1. IrO$_{2}$ (iridium oxide) (space group P4$_{2}$/mnm, no. 136), Cu dissolved, rich limits set by the pure elements or spontaneous vacancies, ignoring other compounds: PBEsol on r2SCAN geometries (remark: the same calculation in r2SCAN missed its lab check; a structure wasn't relaxed in its final electronic state; this route is in doubt) equilibrium activation energy Q for diffusion via Ir vacancies in the Ir-rich limit, measured from its lowest-energy site 7.46 eV, equilibrium activation energy Q for diffusion via Ir vacancies in the O-rich limit, measured from its lowest-energy site 4.81 eV